{"compound": "Ni segregated to the (21-31) twin boundary of hcp Ru", "system": "most open Ru substitutional site, solute coverage 1/0.93 nm⁻²", "method": "DFT-r2SCAN", "remark": "this method missed its lab check", "dopant or impurity segregation energy, bulk Ru substitutional site as zero (negative if trapped) [eV]": -0.12}